First-principles data

formula	system	method	remark	jump barrier into an adjacent tantalum vacancy [eV]
B on Ta's site in amorphous Ta50Si20N30	mean over sites	RPBE on r2SCAN geometries	not checked against measurements; a learned potential made the glass; sites were chosen for an easy hop of the host's atom	1.35